DD-PBE0 on HSE06 geometries predicts that the Os(Al) defect in wurtzite aluminum nitride [P63mc] (charge -2, spin 3/2, about C3v symmetry, nucleus: Al with 4 N at 1.87 to 1.90 Å, 5.22 Å from the atom with the most spin, mean of 6 alike) (remark: the isotropic part lacks core polarization) has an isotropic hyperfine parameter a for ²⁷Al of 3.14 MHz and a ²⁷Al anisotropic hyperfine constant b (A∥ = a + 2b) of 0.28 MHz.